Sc2Ru3Al (#65) was studied in r²SCAN, where its mean Bader basin volume (Sc) equals 9.6 Å³, its mean Bader basin volume (Ru) equals 21.8 Å³ and its mean Bader basin volume (Al) equals 7.0 Å³.
TiWCr4 (#216) was studied in r²SCAN, where its mean Bader basin volume (Ti) equals 9.6 Å³, its mean Bader basin volume (W) equals 19.0 Å³ and its mean Bader basin volume (Cr) equals 12.4 Å³.
Within r²SCAN, KTl2PdF6 (P21/c) is found to have a mean Bader basin volume (K) of 18.5 Å³, a mean Bader basin volume (Tl) of 30.0 Å³, a mean Bader basin volume (Pd) of 12.1 Å³ and a mean Bader basin volume (F) of 14.9 Å³.
Within r²SCAN, CsSn (P-43n) is found to have a mean Bader basin volume (Cs) of 45.9 Å³ and a mean Bader basin volume (Sn) of 52.0 Å³.
Within r²SCAN, TaIr3 (#194) is found to have a mean Bader basin volume (Ta) of 11.2 Å³ and a mean Bader basin volume (Ir) of 16.0 Å³.
Within r2SCAN+rVV10, RbLuZnSe3 (#63) is found to have a mean Bader basin volume (Rb) of 27.7 Å³, a mean Bader basin volume (Lu) of 14.3 Å³, a mean Bader basin volume (Zn) of 13.9 Å³ and a mean Bader basin volume (Se) of 35.7 Å³.
Within r²SCAN, TlNO3-II (#144) is found to have a mean Bader basin volume (Tl) of 28.3 Å³, a mean Bader basin volume (N) of 5.1 Å³ and a mean Bader basin volume (O) of 14.0 Å³.
Sr2InSn5 (#71) was studied in r²SCAN, where its mean Bader basin volume (Sr) equals 19.8 Å³, its mean Bader basin volume (In) equals 28.5 Å³ and its mean Bader basin volume (Sn) equals 32.1 Å³.
U3Ni4P4 (#71) was studied in r²SCAN, where its mean Bader basin volume (U) equals 19.6 Å³, its mean Bader basin volume (Ni) equals 12.3 Å³ and its mean Bader basin volume (P) equals 16.6 Å³.
Sc6Ru5Rh (Immm) was studied in r²SCAN, where its mean Bader basin volume (Sc) equals 10.0 Å³, its mean Bader basin volume (Ru) equals 22.6 Å³ and its mean Bader basin volume (Rh) equals 22.6 Å³.
Within r2SCAN+U, ScVF7 (#63) is found to have a mean Bader basin volume (Sc) of 8.2 Å³, a mean Bader basin volume (V) of 6.5 Å³ and a mean Bader basin volume (F) of 13.8 Å³.
Within r²SCAN, Y4GaCTe (Cmcm) is found to have a mean Bader basin volume (Y) of 17.7 Å³, a mean Bader basin volume (Ga) of 43.0 Å³, a mean Bader basin volume (C) of 18.0 Å³ and a mean Bader basin volume (Te) of 43.2 Å³.
C5H5CoN5O3 (P-1) was studied in r2SCAN+rVV10, where its mean Bader basin volume (Co) equals 9.4 Å³, its mean Bader basin volume (C) equals 7.9 Å³, its mean Bader basin volume (O) equals 16.5 Å³, its mean Bader basin volume (N) equals 12.5 Å³ and its mean Bader basin volume (H) equals 3.8 Å³.
Within r2SCAN+rVV10, C13H11CuN3O5S (P1) is found to have a mean Bader basin volume (Cu) of 9.9 Å³, a mean Bader basin volume (C) of 10.2 Å³, a mean Bader basin volume (O) of 15.8 Å³, a mean Bader basin volume (N) of 10.5 Å³, a mean Bader basin volume (H) of 6.2 Å³ and a mean Bader basin volume (S) of 17.0 Å³.
Tl2SnF6 (#164) was studied in r²SCAN, where its mean Bader basin volume (Tl) equals 27.2 Å³, its mean Bader basin volume (Sn) equals 9.2 Å³ and its mean Bader basin volume (F) equals 14.7 Å³.
C4H4O4 (#7) was studied in r2SCAN+rVV10, where its mean Bader basin volume (C) equals 7.7 Å³, its mean Bader basin volume (H) equals 3.2 Å³ and its mean Bader basin volume (O) equals 15.9 Å³.
Within r²SCAN, K2AuOH (#11) is found to have a mean Bader basin volume (K) of 21.6 Å³, a mean Bader basin volume (Au) of 48.3 Å³, a mean Bader basin volume (O) of 20.6 Å³ and a mean Bader basin volume (H) of 3.5 Å³.
Ti6NbIn3 (#11) was studied in r²SCAN, where its mean Bader basin volume (Ti) equals 14.0 Å³, its mean Bader basin volume (Nb) equals 23.3 Å³ and its mean Bader basin volume (In) equals 25.9 Å³.
CeMgZn2 (#225) was studied in r²SCAN, where its mean Bader basin volume (Ce) equals 22.6 Å³, its mean Bader basin volume (Mg) equals 7.5 Å³ and its mean Bader basin volume (Zn) equals 27.1 Å³.
La3Pd2Au9 (Immm) was studied in r²SCAN, where its mean Bader basin volume (La) equals 21.2 Å³, its mean Bader basin volume (Pd) equals 17.5 Å³ and its mean Bader basin volume (Au) equals 22.3 Å³.
MgCu4Zn8 (#139) was studied in r²SCAN, where its mean Bader basin volume (Mg) equals 6.5 Å³, its mean Bader basin volume (Cu) equals 13.5 Å³ and its mean Bader basin volume (Zn) equals 14.9 Å³.
Rb2NaLuCl6 (Fm-3m) was studied in r2SCAN+rVV10, where its mean Bader basin volume (Rb) equals 30.2 Å³, its mean Bader basin volume (Na) equals 8.2 Å³, its mean Bader basin volume (Lu) equals 12.8 Å³ and its mean Bader basin volume (Cl) equals 33.8 Å³.
Sc3MoC3 (#63) was studied in r²SCAN, where its mean Bader basin volume (Sc) equals 10.1 Å³, its mean Bader basin volume (Mo) equals 20.4 Å³ and its mean Bader basin volume (C) equals 15.8 Å³.
LuNi4P2 (#136) was studied in r²SCAN, where its mean Bader basin volume (Lu) equals 12.8 Å³, its mean Bader basin volume (Ni) equals 11.0 Å³ and its mean Bader basin volume (P) equals 15.0 Å³.